DFT results

Within PBE0-D3(BJ)//ωB97X-D3(BJ), the ionizing collision of an electron with a free ZnFCl molecule producing ZnF + Cl⁺ + 2e (remark: not checked against measurements) is found to have a thermochemical threshold energy at 0 K of 17.28 eV.